RhV (#123) by DFT (r2SCAN) → K0 254 GPa
Al3Pt2NiZr3 (#189) by DFT (r2SCAN) → K0 161 GPa
AuAgSc2 (#123) by DFT (r2SCAN) → K0 103 GPa
NiErB4 (#55) by DFT (r2SCAN) → K0 210 GPa
C4H10CuN12 (#14) by r²SCAN+rVV10 → K0 26 GPa
nickel(II) nitrate (#148) by r²SCAN+U → K0 51 GPa
NiZnMg30O32 (#123) by r²SCAN+U → K0 169 GPa
PdNiLaAs2 (#129) by DFT (r2SCAN) → K0 121 GPa
Mg2AlO5B (#55) by DFT (r2SCAN) → K0 182 GPa
GaSm3O6 (#36) by DFT (r2SCAN) → K0 145 GPa
Y5Te4S (#139) by r²SCAN+rVV10 → K0 66 GPa
TaHfSr2O6 (#225) by DFT (r2SCAN) → K0 186 GPa
Sn2Pt3Pd3 (#47) by DFT (r2SCAN) → K0 193 GPa
Ba3SbBO3 (#194) by r²SCAN+rVV10 → K0 50 GPa
Al4Pt2Ti (#166) by DFT (r2SCAN) → K0 156 GPa
Au2Ba5Sb (#140) by DFT (r2SCAN) → K0 25 GPa
YIrZn (Cmcm) by DFT (r2SCAN) → K0 126 GPa
AgSbTeO6 (#163) by DFT (r2SCAN) → K0 84 GPa
MnNa2Cl4 (#55) by r²SCAN+U → K0 30 GPa
AlGa2Mg8 (#71) by DFT (r2SCAN) → K0 47 GPa
CsBe2HP2O8 (#2) by DFT (r2SCAN) → K0 56 GPa
LiAc3Cr2O9 (C2) by r²SCAN+U → K0 161 GPa
ZrSc2P (#63) by DFT (r2SCAN) → K0 96 GPa
Ir3Mn (#221) by DFT (r2SCAN) → K0 287 GPa
AuTeO4 (#12) by DFT (r2SCAN) → K0 110 GPa
NiSr2SbO6 (#87) by r²SCAN+U → K0 142 GPa
Pd3Ba4Ge (#25) by DFT (r2SCAN) → K0 30 GPa
SrLa2YS4 (P2/m) by DFT (r2SCAN) → K0 78 GPa
RhSb2O6 (#136) by DFT (r2SCAN) → K0 203 GPa
C30H24MnN4O8 (#2) by r²SCAN+rVV10 → K0 18 GPa
AlZn2Hf (#123) by DFT (r2SCAN) → K0 115 GPa
InPtMg5 (#123) by DFT (r2SCAN) → K0 57 GPa